Calculated properties

compound, system, functional, remark, result
amorphous phase of In-Ga-Zn-O with 1:4:1 cation stoichiometry, "O atom (bonded to 3 Ga; 2.65 Å from the defect) at an O vacancy (charge 0; the missing O was bonded to 1 In, 2 Ga and 1 Zn; nearest metals Ga at 1.5 Å, Zn at 1.7 Å, Ga at 2.3 Å, In at 2.3 Å and Ga at 3.5 Å)", HSE06 on r²SCAN geometries, such values missed their lab check; a learned potential made the glass, C_Q (e²qQ/h) of ¹⁷O 4.89 MHz
InP(110) + 16.3 Br/nm² (adsorbed on the bare surface), "removal of one surface atom as PBr3(g), 1.47 nm² supercell", r²SCAN+rVV10, "not checked against measurements; a lower structure may exist; a rebuilt layer, which a real surface needn't reach; an upper bound", "energy required for removal at the least strongly held site found, any ligands being taken from the surface 0.74 eV"